{"formula": "non-crystalline HfO2 with 6.7 surface OH groups per square nanometer", "case": "reaction PH2(tBu) → PH(tBu)* + H* (PH2(tBu) = (tert-butyl)phosphine), surface cell area 1.19 nm², p = 10 Pa", "xc": "transition-state theory on r²SCAN+rVV10", "remark": "this method missed its lab check on sticking probabilities; from a constrained structure, not a true saddle; one patch of a glass that a learned potential made; other bonds change too; the product can fall back, so it assumes a further step that takes 1 s; with estimated vibrations", "log10 of the net rate per site in s⁻¹ at 150 °C, ignoring competing reactions": -23.0, "log10 of the net rate per site in s⁻¹ at 250 °C, ignoring competing reactions": -21.3, "log10 of the net rate per site in s⁻¹ at 350 °C, ignoring competing reactions": -20.1, "log10 of the net rate per site in s⁻¹ at 450 °C, ignoring competing reactions": -19.2}
{"formula": "wurtzite GaN", "sg": "P63mc", "case": "Rh on Ga's site, net spin 0 μB at charge +2 and 1 μB at charge +1", "xc": "DFT (r2SCAN)", "total mass-weighted distortion ΔQ (+2/+1) [amu^½ Å]": 1.49, "maximum atomic displacement between charge states +2 and +1 [Å]": 0.13}
{"formula": "bare Cu(111) surface", "case": "reaction HfCp(NMe2)3 → C11H22HfN3* + H* (by C-H scission; HfCp(NMe2)3 = (cyclopentadienyl)tris(dimethylamido)hafnium) at a full inhibitor layer of CF3COOH (bound by CF3COOH → C2O2F3* + ½ H2; 6.1 per nm²), A = 1.48 nm² per cell", "xc": "rev-vdW-DF2//r²SCAN+rVV10", "remark": "not checked against measurements; a higher saddle may lie on the way; a surface atom is drawn up, over an unknown barrier; an unconfirmed saddle; the adsorbed precursor is ionized, so this holds only at about one per cell; the inhibitors move aside, over an unknown barrier", "activation barrier relative to the adsorbed state [eV]": 2.72}
{"formula": "gaseous Al(CH3CH(CH2)O)(CH3)2", "xc": "ωB97X-D3(BJ)", "magnitude of the dipole moment [D]": 1.06}
{"formula": "diffusion of the Al vacancy along the coincidence interface of Al-terminated θ-CuAl2(001) with two sheets of graphene", "case": "3 surface cells on 20 of graphene, rotated 15°, with graphene strained by 3.5% and -0.4%", "xc": "r²SCAN+rVV10", "remark": "the same calculation in r2SCAN missed its lab check; an idealized interface", "defect formation energy at the boundary minus that of the same defect in bulk CuAl2 [eV]": -0.46}
{"formula": "pristine Ru(0001)", "case": "F atom (bonded to Ta; F-Ta 1.87 Å) of intact adsorbed TaF5, adsorption density 0.99 nm⁻²", "xc": "r²SCAN+rVV10", "height z (z = 0 at the top heavy atom of the adsorbate-free surface) [Å]": 3.1}
{"formula": "Si(100)-(2×1), with one OH and one H on each dimer, and every OH on the same side of the row", "case": "surface O atom (bonded to Si, and to Zr of the adsorbate; 0.1 Å above the adsorbate-free surface's top heavy atom) beside reacted ZrCp(NMe2)3 (turned into C11H24N3Zr (with H from the slab, on O)), coverage 0.85 per nm²", "xc": "r²SCAN ΔSCF on r²SCAN+rVV10 geometries", "remark": "its lab check passed, but had no case like this; other products may be lower", "E_B(O 1s) (adsorbate-free surface E_vac = 0, calibrated to one experimental line) [eV]": 534.73}
{"formula": "Al", "sg": "Fm-3m, no. 225", "case": "Ge replacing Al at the coherent twin interface with (111) twin plane, relative to the bulk site", "xc": "PBEsol on rescaled r²SCAN geometries (VASP)", "remark": "not checked against measurements", "relative energy of the site with local hexagonal stacking at a distance of 0.0 Å from the middle of the fault [eV]": -0.054, "relative energy of the site with local cubic stacking at a distance of 2.3 Å from the middle of the fault [eV]": -0.011}
{"formula": "polar orthorhombic (Pca21) HfO2 with La on 6.25% of the cation sites and compensating vacancies on 1.56% of the O sites", "case": "(001) film at +1% biaxial strain, one quasi-random Hf30La2O63 cell", "xc": "DFT (PBEsol)", "remark": "not checked against measurements", "tr(ε^S)/3 (static, relative)": 24.4, "static dielectric constant normal to the film at fixed strain": 24.8, "mean optical dielectric constant": 5.10, "static k value along the long a-axis at fixed strain": 21.8, "b-axis static k value at fixed strain": 26.7, "static dielectric constant along the polar c axis at fixed strain": 24.8}
{"formula": "the Σ31 (651)[-111] symmetric tilt grain boundary in bcc Fe", "xc": "DFT (r2SCAN)", "remark": "r2SCAN probably overstates its magnetism; may depend on the cell's size", "r_min(Fe–Fe) [Å]": 2.29}
{"formula": "otherwise clean Si(001)-(2×1) surface", "case": "reaction PH2* → PH* + H* (decomposition of an adsorbed fragment; the group's H moves to a surface Si atom that is two bonds from its site, and its P atom bonds to a surface Si atom that is two bonds from its site) at the two atoms of one dimer (Ge-PH2 and Ge-H), A = 2.36 nm² per surface cell", "xc": "rev-vdW-DF2//r²SCAN+rVV10", "remark": "not checked against measurements; a bare dimer is flat rather than buckled in some state", "reaction energy [eV]": -0.19, "ΔE_r (product at best site found) [eV]": -0.61}
{"formula": "C at the coincidence interface of Mo(001) with TiN(001)", "case": "one solute atom per 0.79 nm², matched at 8:9 surface cells, rotated by 45°, TiN strained by -0.7% and -0.7%", "xc": "DFT (r2SCAN)", "remark": "this method missed its lab check; an idealized interface, with no sites tried inside the TiN", "solute-induced change in the work of separation per solute atom in the Rice-Wang model, solute on the Mo side after fracture (negative = embrittling) [eV]": -0.54, "areal change in interface separation energy caused by the solute, solute left on the Mo surface [J/m2]": -0.11}
{"formula": "amorphous indium gallium oxide with an atomic In:Ga ratio of 3:1", "case": "O atom (bonded to 4 In; 3.22 Å from the defect) at an O vacancy holding one H (charge -1; as H on metal; the missing O was bonded to 3 In and 1 Ga; nearest metals Ga at 1.6 Å, In at 2.3 Å, In at 2.6 Å, In at 3.0 Å and In at 3.6 Å)", "xc": "DFT (r2SCAN)", "remark": "such values missed their lab check; a learned potential made the glass; it may ionize in a larger cell; metals trap two of the electrons, and in HSE06 such forms are almost never as stable as charge +1", "¹⁷O quadrupole coupling constant (C_Q) [MHz]": -2.32, "EFG asymmetry parameter η": 0.81}
{"formula": "aqueous [Al(C7H5O2)(H2O)5]²⁺", "case": "octahedral, singlet, ligand bound by 1 carboxyl O; ligand, in any protonation state: benzoate", "xc": "ωB97M-V/SMD//B3LYP-D4 with no outer waters", "highest occupied molecular orbital (HOMO) energy [eV]": -9.619, "LUMO eigenvalue (state may have diffuse character) [eV]": 0.309, "implicit-solvent free energy of solvation [kJ/mol]": -943.9, "dipole moment μ about the centre of mass [D]": 26.75}
{"formula": "α-cristobalite SiO2(101) with 4.9 single silanols per nm²", "case": "band of the bend of OH bonded to Si (the lower in wavenumber of 2 such; one mode per cell) at the reacting site before the step O-H* + SiPh(OMe)3 → O-SiPh(OMe)2* + MeOH, 1.6 nm² cell", "xc": "r²SCAN+rVV10", "remark": "not checked against measurements", "out-of-plane IR intensity per cell [km/mol]": 15}
{"formula": "aqueous-phase breaking of the Si-H bond of Si(OH)F2-H by the F⁻ ion", "case": "extra explicit waters: 3, etchant: 1 M, mechanism: associative", "xc": "ωB97M-V/SMD//B3LYP-D4", "remark": "this method missed its lab check", "electronic energy of the reactant complex relative to the isolated reactants [kJ/mol]": -49.9, "electronic energy of INT (adduct) relative to infinitely separated reactants [kJ/mol]": -84.8, "electronic energy of the second transition state relative to the separated reactants (Si-O forms, Si-H breaks and 3 H transfers) [kJ/mol]": 14.0, "electronic energy of the product complex relative to the isolated reactants [kJ/mol]": -150.0}
{"formula": "alpha-Ge", "case": "fluorine interstitial, atoms exchanged with reservoirs of the pure elements", "xc": "r²SCAN with HSE06 band edges", "remark": "an unsure finite-size correction; a lower state may be missing; not checked against measurements", "formation energy with the Fermi level at midgap [eV]": -2.00, "q minimizing the formation energy E_f(q) at E_F = E_g/2 above the VBM [e]": -1}
{"formula": "HfZrO4", "sg": "Pc, no. 7", "case": "oxygen interstitial, polar orthorhombic phase, Hf and Zr in alternate (001) planes, charge -1, spin 1/2, about C1 symmetry, nucleus: O with 1 O at 2.00 Å, 2 Hf at 2.07 to 2.44 Å and 2 Zr at 2.11 to 2.87 Å, part of the defect and with the most spin", "xc": "hybrid DFT (HSE06)", "remark": "this charge is never the stable one", "p contribution to the site's PAW-sphere spin magnetisation [electrons]": 0.473}
{"formula": "m-ZrO2", "case": "substitutional fluorine impurity at the oxygen site, charge +1, at a 3-fold site of O, C1 symmetry, atom: the defect's F, with 3 Zr and 2 O as neighbours", "xc": "DFT (r2SCAN)", "highest single-atom vibrational wavenumber with all other atoms frozen [cm^-1]": 456, "Einstein-oscillator wavenumber ν̃_E for one atom vibrating along its second-stiffest axis in an otherwise rigid lattice [cm^-1]": 342, "ν̃_E (softest axis, all other atoms fixed) [cm^-1]": 196}
{"formula": "RuI3", "sg": "Pmmn", "xc": "optB88-vdW//rev-vdW-DF2", "remark": "not checked against measurements", "harmonic formation free energy at 200 °C relative to solid Ru and gaseous I2 at 1 bar [eV per atom]": -0.118, "harmonic formation free energy at 300 °C relative to solid Ru and gaseous I2 at 1 bar [eV per atom]": -0.058, "harmonic formation free energy at 400 °C relative to solid Ru and gaseous I2 at 1 bar [eV per atom]": 0.000}
{"formula": "Ni-terminated δ-Ni2Si(001) with a flat, clean surface", "case": "termination whose next layer down is (Si) at a depth of 0.38 Å, minimal surface unit cell", "xc": "DFT (r2SCAN)", "percentage change in the first interlayer spacing on relaxation [%]": -41.5}
{"formula": "aqueous cleavage of the Si-H bond of Si(SiH3)(CH3)(OH)-H (a cluster model of silicon with carbon) by HF", "case": "extra explicit waters: 3, etchant: 1 M, mechanism: associative", "xc": "ωB97M-V/C-PCM//B3LYP-D4", "remark": "this method missed its lab check", "G_rel of the reactant complex (RC) at 25 °C, with the infinitely separated reactants set to zero [kJ/mol]": 23.5, "G(adduct intermediate) − G(separated reactants) at 25 °C [kJ/mol]": 77.3, "relative Gibbs energy of TS2 (Si-H cleavage and H transfer, 25 °C, separated reactants = 0) [kJ/mol]": 76.8, "Gibbs free energy of the product complex relative to the separated reactants at 25 °C [kJ/mol]": -83.2}
{"formula": "SiHCl3 on the bare Ta-terminated θ-TaN(0001) surface", "case": "non-dissociative adsorption, θ = 1.12 nm⁻²", "xc": "rev-vdW-DF2", "remark": "the surface is metastable, as it has a lower form; at best metastable, as a reacted form is lower in r2SCAN+rVV10", "shortest adsorbate–surface Cl–Ta distance [Å]": 2.72}
{"formula": "relaxed Si0.5Ge0.5(001) capped with SiO2", "case": "O atom (bonded to 2 Si at 1.62 to 1.63 Å with an angle of 148°; 4.8 Å into the amorphous SiO2 from the interface) in a stack", "xc": "PBEsol ΔSCF on HSE06 geometries", "remark": "atoms' shifts narrowly missed their lab check; one small model of the interface; the alloy is an ordered stand-in", "O 1s core-electron binding energy shift (ΔCEBE), with the a-SiO2 interior average set to zero [eV]": 0.03, "initial-state shift ΔE_B of the O 1s level relative to its mean in the interior of the amorphous SiO2 [eV]": 0.16, "final-state contribution to the O 1s core-level shift relative to the mean line inside the amorphous SiO2 [eV]": -0.13}
{"formula": "acac_ad + CH3OH_ad → Hacac_ad + CH3O_ad on the (110) surface of Mo", "case": "Hacac: acetylacetone (enol), acac: acetylacetonate", "xc": "harmonic transition-state theory on rev-vdW-DF2", "remark": "this method missed its lab check on barriers; a lower minimum lies just before the saddle", "common logarithm of the rate constant of the forward reaction in s⁻¹ per site, at 200 °C and unit coverages": 10.7, "common logarithm of the rate constant of the forward reaction in s⁻¹ per site, at 300 °C and unit coverages": 10.8, "common logarithm of the rate constant of the forward reaction in s⁻¹ per site, at 400 °C and unit coverages": 10.8}
{"formula": "a-Si3N4 surface bearing 4.3 NH2 groups and 4.3 NH groups per nm²", "case": "full inhibitor layer of butanoic acid (bound by nPrCOOH + NH2* → C4H7O2* + NH3), 1.16 nm² slab cell, inhibitor loading 4.3 molecules/nm²", "xc": "ωB97M-V//r²SCAN+rVV10", "remark": "r2SCAN+rVV10 missed its lab check on layers' densities and losses; one patch of a glass that a learned potential made; the slab has a lower form", "mean ΔE_r per molecule [eV]": -0.74, "re-adsorption reaction energy of the least strongly bound molecule [eV]": -0.68}
{"formula": "fluorine-doped silicate glass (SiOF) with 7 at% F (Si36F8O68 supercell)", "case": "one triplet O2 molecule", "xc": "r²SCAN on r²SCAN+rVV10 geometries", "remark": "not checked against measurements; the glass is a bond-switching model; the search can miss sites where the gas takes an electron or reacts", "binding energy at the deepest site in the host (free gas as zero, negative if bound, median across 5 cells) [eV]": -0.10}
{"formula": "TiN (100), bare", "case": "MoCl5 adsorbed on a full inhibitor layer of pyridine (bound by pyridine → C5H4N* + ½ H2; 4.5 per nm²), A = 1.78 nm² per cell", "xc": "r²SCAN+rVV10", "remark": "its electronic state is in doubt; the adsorbed precursor is ionized, so this holds only at about one per cell", "smallest separation between an Cl atom of the molecule and an H atom of an inhibitor [Å]": 2.66, "elevation of the precursor's Mo above the highest non-hydrogen atom of the undisturbed layer [Å]": 2.6, "total Bader charge of the adsorbed molecule [e]": -0.90}
{"formula": "gaseous Ge(O)Me2⁺", "case": "doublet, cation of: dimethyloxogermanium", "xc": "ωB97X-D3(BJ)", "r(Ge-O) [Å]": 1.737, "distance from the germanium centre to a ligand carbon atom [Å]": 1.909, "angle between two Ge–C bonds [degrees]": 133, "smallest ∠(C–Ge–O) [degrees]": 113, "largest C–Ge–O bond angle [degrees]": 114}
{"formula": "amorphous gallium zinc oxide with an atomic Ga:Zn ratio of 1:5", "case": "O atom (bonded to 1 Ga and 2 Zn at 1.81 to 1.93 Å), pristine structure from quench run 1", "xc": "r²SCAN with semicore states", "remark": "such values missed their lab check; a learned potential made the glass", "¹⁷O quadrupole coupling constant (C_Q) [MHz]": 3.87}
{"formula": "reactant complex of the gas-phase reaction Ru(cyclo[CHCHCHCHN])(EtCp) + Si(OH)4 → Ru(cyclo[CHCHCHCHN])(OSi(OH)3) + EtCpH", "case": "singlet; second reactant: a molecular model of a silanol, in a model with no Si-H; surface modeled: silica; EtCpH: 1-ethylcyclopentadiene", "xc": "ωB97X-D3(BJ)", "ΔS(298 K, 1 bar) relative to separated reactants [J/(mol K)]": -180.9, "net Hirshfeld charge on the first reactant moiety [e]": 0.17}
{"formula": "Heusler ScNi2Ga", "xc": "r²SCAN + Boltzmann transport with electron-phonon scattering", "remark": "this method missed its lab check", "ρ_ph(295 K) [μΩ·cm]": 21.6, "electron mean free path at 295 K, ρλ/ρ_ph [nm]": 4.03}